Simulation summary

optB88-vdW//PBE0-D3(BJ) run on gas-phase reaction Rh(EtCp)(cod) → RhH(cod) + cyclo[C(CHCH3)CHCHCHCH], cod: 1,5-cyclooctadiene (remark: not checked against measurements) finished: reaction enthalpy ΔrH at T = 298 K = 285.6 kJ mol⁻¹
ωB97X-D3(BJ) run on gaseous HfH2Cl, name: chlorodihydridohafnium finished: distance from central Hf to ligand H = 1.879 Å, Hf–Cl interatomic distance = 2.335 Å, Cl–Hf–H interatomic angle = 121 °, ∠H–Hf–H = 118 °
ωB97X-D3(BJ) run on TS of the addition reaction WO2Cl2(g) + CH3OH(g) → WO(CH3O)(OH)Cl2(g), singlet reaction channel finished: breaking H–O bond length = 1.24 Å, Mayer bond order of the breaking H–O bond = 0.41, length of the forming W–O bond = 2.09 Å, Mayer bond order of the incipient W···O bond = 0.62, length of the forming H–O bond = 1.21 Å, Mayer bond order of the incipient H···O bond = 0.48
PBEsol ΔSCF on r2SCAN+rVV10 geometries run on amorphous SiO2 surface at a coverage of 4.1 OH per nm², C atom (in C6H15O3Si; bonded to 2 H, O and C; one of 3 alike) of the adsorbed product of the step O-H* + Si(OEt)4 → O-Si(OEt)3* + EtOH, adsorbed at a surface density of 0.69 × 10¹⁴ per cm² (remark: not checked against measurements; one small patch, and a learned potential made the glass; the surface is metastable, as it has a lower form; the product may have lower forms) finished: core-level C 1s binding-energy shift (relative to C bonded to 2 H, O and C in gaseous Si(OEt)4) = -0.02 eV
rev-vdW-DF2 run on C2H4 adsorbed on Ir(211), 1.09 nm² of surface per periodic cell (remark: a forced packing, past saturation) finished: work function for an areal density of 7.3 adsorbates per nm² = 4.30 eV, average QTAIM (Bader) charge per adsorbate at 7.3 nm⁻² = -0.20 e, work function for an areal density of 8.2 adsorbates per nm² = 4.08 eV, average QTAIM (Bader) charge per adsorbate at 8.2 nm⁻² = -0.20 e
ωB97M-V//ωB97X-D3(BJ) (ωB97X-V for some structures) run on reactant complex (RC) of the oxidative addition Ru(C6H6)(g) + H2O(g) → RuH(C6H6)(OH)(g), triplet electronic state (remark: not checked against measurements) finished: relative enthalpy at 298 K (vs. separated reactants) = -47.5 kJ mol⁻¹
LAK on r2SCAN geometries run on amorphous In2O3, In atom (bonded to 5 O at 2.05 to 2.22 Å), defect-free, quenched sample 1 (remark: such values missed their lab check, which had only other elements; a learned potential made the glass) finished: C_Q(¹¹⁵In) = 157 MHz
r2SCAN-D4//ωB97X-D3(BJ) run on GaH2⁻ formation from gaseous GaH2(NH3) by electron-induced dipolar dissociation with loss of NH3⁺ (remark: not checked against measurements) finished: Eth (thermochemical, 0 K) = 9.59 eV
ωB97M-V//ωB97X-D3(BJ) run on gaseous Fe(allyl)2⁻, anion of: bis(allyl)iron (remark: a ground state's spin is unsure) finished: multiplicity of the most stable spin state = 4
ωB97M-V/SMD//B3LYP-D4 with no outer waters run on [GaCl4]⁻(aq), tetrahedrally coordinated, S = 0 state finished: Ga IAO atomic charge = 0.76 e, average intrinsic atomic orbital (IAO) charge per Cl ligand = -0.44 e
r2SCAN+rVV10 run on a-Al2O3 with a surface OH coverage of 7.2 per nm², reaction O-H* + hexyne → O-(hexyne·H)* (hexyne = 3-hexyne), cell footprint 1.11 nm² (remark: not checked against measurements; includes a surface proton's move; one patch of a glass that a learned potential made; the slab has a lower form) finished: adsorbed-product state energy with respect to the isolated reactants (with annealing of the surface) = -0.66 eV
r2SCAN run on O vacancy near the interface of SiO2 on the polar faces of 4H-SiC, 2.6 Å into the amorphous SiO2 from interface 1, the Si face (0001) of 4H-SiC against SiO2, site bonded to 2 Si (remark: one site in one model; a metastable level in HSE06; the carrier is trapped on other atoms nearby; not converged with the cell's size; the same calculation in HSE06 missed its lab check) finished: E(+2/+1) − EV in terms of the 4H-SiC valence band edge = 0.61 eV
transition-state theory on ωB97M-V//r2SCAN+rVV10 run on amorphous Si3N4 with 4.3 NH2 and 4.3 NH per nm², reaction Ru(dmbd)(CO)3 → RuC9H10O3(NH2)* (in which the surface's Si-N bond parts, with what it took from the surface in brackets; Ru(dmbd)(CO)3 = tricarbonyl(2,3-dimethylbutadiene)ruthenium) at a full inhibitor layer of acetic acid (bound by AcOH + NH2* → C2H3O2* + NH3; 4.3 per nm²), less one molecule per cell,, 1.16 nm² cell, gas at 10 Pa (remark: not checked against measurements; an unconfirmed saddle; its edge-sharing tetrahedra may be unusually reactive; one patch of a glass that a learned potential made; the slab has a lower form; with estimated vibrations) finished: Arrhenius Ea of the reaction from the adsorbed state at 250 °C = 1.77 eV, log10 of the surface reaction rate constant relative to the adsorbed state, k in s⁻¹, T = 250 °C = -5.6, log10 of the reverse rate constant in s⁻¹ at 250 °C = -1.8, log10 of the reaction probability at 250 °C = -17.2
r2SCAN-D4//ωB97X-D3(BJ) run on gas-phase dissociative ionization e⁻ + GaMeF → GaF⁺ + CH3 + 2 e⁻ (remark: not checked against measurements) finished: Eth (thermochemical, 0 K) = 11.23 eV
RPBE at r2SCAN's lattice run on diamond cubic Si (space group Fd-3m), Cl_i–Te_Si, charge state +1, C1 symmetry, close to Cs (remark: may depend on the cell's size and k-points) finished: d(Cl–Si) at the defect = 2.098 Å
rev-vdW-DF2 run on surface reaction MoO2Br2_ads → MoOBr2_ads + O_ads on Mo(110) with 3.6 × 10¹⁴ cm⁻² of preadsorbed Br, 1.12 nm² of surface per periodic cell (remark: the layer rearranges into a higher form than its reference, and a lower one may exist) finished: transition-state Mo–O bond length for the bond being broken = 2.67 Å, rigid-slab imaginary frequency at the first-order saddle point, given as a positive number = 79 1/cm, net charge on the adsorbate at the saddle point (Bader partitioning) = -2.22 e, ZPE(TS) − ZPE(reactant state) = -0.02 eV
ωB97M-V without VV10//ωB97X-D3(BJ) run on gaseous Ir(EtCp), name: (ethylcyclopentadienyl)iridium finished: permanent dipole moment (PDM) = 0.64 D
r2SCAN+rVV10 run on a-SiC:H with 42 at.% H (modeled as Si40C44H60), reaction Si-Si + HF → Si-F + H-Si of one molecule with one Si-Si bond, at one 2.48 Å bond picked as typical, with the attacked Si bonded to 3 C and 1 Si, and the leaving Si to 3 C and 1 Si at angles of 99°, 107° and 110° to the bond, at the transition state (remark: the glass is a bond-switching model; other bonds change too; the highest of 2 saddles) finished: Bader charge on the attacked Si atom = 2.03 e, q_Bader(leaving Si) = 2.30 e, net Bader charge on the reacting molecule's F = -0.76 e, transferred-H Bader charge = 0.26 e
r2SCAN+rVV10 with HSE06 band edges run on zinc-blende ZnTe, point defect W_Zn, Δμi = 0 for all elements, relative to the elemental phases (remark: not checked against measurements) finished: formation energy with the Fermi level at midgap = 4.69 eV, most stable charge state with the Fermi level at midgap = 1 e
PBEsol run on the C11b MoSi2(110) / CsCl-type IrAl(110) junction, listed from the bottom up, matched at 8:11 surface cells, strained by up to 2%, each crystal's close-packed rows turned from the last one's by 13° (remark: the same calculation in r2SCAN missed its lab check; an idealized interface) finished: adhesion work Wa of IrAl on underlying MoSi2 = 3.18 J m-2
optB88-vdW//rev-vdW-DF2 run on *Ru(CH3CH) → *Ru + *CH3CH on Ru(10-11) (remark: this method puts whole depositions too far uphill) finished: reaction energy relative to isolated adsorbed species, without coadsorbate interactions = -0.28 eV
r2SCAN-D4//ωB97X-D3(BJ) run on gas-phase dissociative electron attachment e⁻ + MePO3H2 → CH2P(O)(OH)2⁻ + H, parent molecule: methylphosphonic acid (remark: not checked against measurements) finished: Eth (thermochemical, 0 K) = 2.54 eV
r2SCAN run on amorphous indium gallium zinc oxide with an atomic ratio of In:Ga:Zn = 3:1:2, O atom (bonded to 2 In and 2 Zn; 3.76 Å from the defect) at interstitial H (charge +1; as a hydroxyl; nearest metals In at 2.6 Å, In at 2.6 Å, In at 2.7 Å, In at 3.1 Å and In at 3.3 Å) (remark: not checked against measurements; a learned potential made the glass; without the cell's charged background, about 0.2 eV higher per unit of positive charge; with the core hole its sign may differ) finished: O 1s BE shift (initial state only) vs. mean O BE of the defect-free film = 0.20 eV, change in the atom's initial-state O 1s binding energy on introducing the defect = 0.13 eV
rev-vdW-DF2//r2SCAN+rVV10 run on NH3 adsorption on GaAs(110) bearing Ga–OH and As–H terminations, one per top atom, intact molecule, surface coverage 0.74 nm^-2 (remark: not checked against measurements; the surface is metastable, as it has a lower form; at best metastable, as a reacted form is lower in r2SCAN+rVV10; a bond of the surface opens) finished: binding energy to the surface (negative if bound) = -0.69 eV
r2SCAN ΔSCF run on amorphous In-Ga-Zn oxide (In:Ga:Zn = 2:3:1), metal atom (of those within 4 Å) whose 1s level changes most at an O vacancy (charge +2) (remark: not checked against measurements; a learned potential made the glass; some sites include a lasting rearrangement of the glass) finished: 1σ spread of the Ga 2p core-level binding-energy shift over 6 sites where that atom is Ga = 0.38 eV
HSE06 on r2SCAN geometries (VASP) run on SiC (space group F-43m), Na in an interstitial site at the intrinsic (111) stacking fault, q = +1 (remark: not checked against measurements; uncertain by about 0.01 eV from the potential step across the fault) finished: minimum segregation energy over sites in the planar fault, for the side of the polar fault on which the defect has the lower energy, negative if bound to the fault = -1.318 eV
ωB97M-V//ωB97X-D3(BJ) run on the gas-phase dissociation GeH2(NMe2) → GeH2 + NMe2 (remark: not checked against measurements) finished: dissociation energy at 0 K = 2.01 eV
HISS run on monoclinic HfO2, V_O–Zr_Hf, O site, CN = 3 (Hf), d_avg = 2.08 Å, M = 0 μB (q = +2), 1 μB (q = +1) (remark: this method missed its lab check) finished: (1+/2+) defect level above the top of the valence band = 4.19 eV, (1+/2+) defect level below the bottom of the conduction band = 2.38 eV
scalar-relativistic MP2 run on isolated system of one neutral aluminum atom and one neutral chlorine atom, state: lowest found, energy reference: free atoms (remark: not checked against measurements) finished: interatomic potential at 0.4 Å = 1082.0 eV, interatomic potential at 0.45 Å = 798.6 eV, interatomic potential at 0.5 Å = 588.1 eV, interatomic potential at 0.6 Å = 335.9 eV, interatomic potential at 0.7 Å = 206.1 eV, interatomic potential at 0.8 Å = 134.1 eV
PBEsol at r2SCAN's lattice run on InGaZnO4 (space group P2/m), vacancy of O next to interstitial H, Ga and Zn ordered in rows, charge +1, Cs symmetry finished: H–Ga bond length at the defect (84-site supercell, single k-point) = 1.814 Å
PBEsol run on Pt2Si (space group I4/mmm), paired Pt and Si vacancies (remark: the same calculation in r2SCAN missed its lab check on diffusion in compounds) finished: effective defect formation energy in the stoichiometric compound at 300 °C = 2.60 eV
RPBE//rev-vdW-DF2 run on adsorbed SiBr on Si–Ti-terminated C54-TiSi2(131) (lattice constants ordered a < b < c) (remark: the same calculation in rev-vdW-DF2 missed its lab check; some starts fell apart, so it may be short-lived) finished: formation energy (gas-phase references: SiH4, HBr, H2) = -0.84 eV